Simulation summary

crystal  space group  system  functional  result
ScGeSe3  Cmc2_1  -  DFT-HSE06  DOS near EF (about ±0.2 eV) 0.186 states/eV per atom
Sc5SnBi4  I4/m  -  HISS  DOS near EF (about ±0.2 eV) 0.214 states/eV per atom
PtBa2  R-3m  -  DFT-r2SCAN  DOS near EF (about ±0.2 eV) 0.506 states/eV per atom; average vF 4.537 10⁵ m/s
Al2Co3Nb  P4/mmm  -  v2-sregTM  DOS near EF (about ±0.2 eV) 0.489 states/eV per atom
GaInLa2  Fm-3m  (110) face, 16.2 Å thick film  DFT-PBEsol  DOS near EF (about ±0.2 eV) 0.770 states/eV per atom
Fe11Si  Cmmm  (010) surface, 5.9 Å film  DFT-r2SCAN  DOS near EF (about ±0.2 eV) 0.783 states/eV per atom; spin polarization near the Fermi level -60.03 %; highest spin moment of any atom 3.012 Bohr magnetons
La2Sr  P-3m1  (10-11) face, 12.4 Å thick film  DFT-PBEsol  DOS near EF (about ±0.2 eV) 1.608 states/eV per atom
ThSi2-type uranium disilicide  -  -  BEEF-vdW  DOS near EF (about ±0.2 eV) 1.872 states/eV per atom